Calculated properties

crystal  space group  method  result
YMg3Rh  P21/m  r²SCAN  single-crystal elastic constant C46 -3.1 GPa
Co2NiPt6  Fmmm  r²SCAN  single-crystal elastic constant C44 111 GPa; single-crystal elastic constant C55 155 GPa; single-crystal elastic constant C66 112 GPa
Pb$_{3}$ZrTi$_{2}$O$_{9}$  Cm, no. 8  r²SCAN  single-crystal elastic constant C44 69.1 GPa; single-crystal elastic constant C55 24.3 GPa; single-crystal elastic constant C66 44.5 GPa; single-crystal elastic constant C15 -31.8 GPa; single-crystal elastic constant C25 12.1 GPa; single-crystal elastic constant C35 -34.2 GPa
CuAgZn  P4/nmm  r²SCAN  single-crystal elastic constant C11 139 GPa; single-crystal elastic constant C12 109 GPa; single-crystal elastic constant C13 114 GPa; single-crystal elastic constant C33 131 GPa; single-crystal elastic constant C44 68.7 GPa; single-crystal elastic constant C66 71.1 GPa
Hf3Rh2PdGaAl2  Amm2  r²SCAN  single-crystal elastic constant C44 74.1 GPa; single-crystal elastic constant C55 93.3 GPa; single-crystal elastic constant C66 91.9 GPa
Dy$_{2}$Mn$_{12}$P$_{7}$  P$\bar{6}$, no. 174  r²SCAN  single-crystal elastic constant C11 194 GPa; single-crystal elastic constant C12 34.8 GPa; single-crystal elastic constant C13 44.1 GPa; single-crystal elastic constant C33 167 GPa; single-crystal elastic constant C44 84.3 GPa
ordered Ta$_{0.5}$Nb$_{0.5}$Ni$_{2}$Ir  Amm2, no. 38  r²SCAN  single-crystal elastic constant C11 469 GPa; single-crystal elastic constant C12 164 GPa; single-crystal elastic constant C13 177 GPa; single-crystal elastic constant C22 451 GPa; single-crystal elastic constant C23 191 GPa; single-crystal elastic constant C33 446 GPa
Ag2ZrS3  C2/m  r²SCAN  single-crystal elastic constant C46 -3.2 GPa
C$_{8}$H$_{6}$Br$_{2}$Cu$_{2}$N$_{4}$  P2$_{1}$/c, no. 14  r2SCAN+rVV10  single-crystal elastic constant C11 23.5 GPa; single-crystal elastic constant C12 20.2 GPa; single-crystal elastic constant C13 19.8 GPa; single-crystal elastic constant C22 21.9 GPa; single-crystal elastic constant C23 17.2 GPa; single-crystal elastic constant C33 29.9 GPa
Ca$_{3}$Mg$_{2}$Ga  Cmmm, no. 65  r²SCAN  single-crystal elastic constant C11 58.9 GPa; single-crystal elastic constant C12 8.0 GPa; single-crystal elastic constant C13 27.1 GPa; single-crystal elastic constant C22 61.8 GPa; single-crystal elastic constant C23 23.9 GPa; single-crystal elastic constant C33 37.6 GPa
K2PdP2  Cmcm  r2SCAN+rVV10  single-crystal elastic constant C11 49.1 GPa; single-crystal elastic constant C12 18.7 GPa; single-crystal elastic constant C13 7.2 GPa; single-crystal elastic constant C22 39.1 GPa; single-crystal elastic constant C23 25.7 GPa; single-crystal elastic constant C33 62.4 GPa
Y$_{3}$Rh$_{4}$Ge$_{4}$  Immm, no. 71  r²SCAN  single-crystal elastic constant C11 207 GPa; single-crystal elastic constant C12 109 GPa; single-crystal elastic constant C13 97.8 GPa; single-crystal elastic constant C22 236 GPa; single-crystal elastic constant C23 84.9 GPa; single-crystal elastic constant C33 254 GPa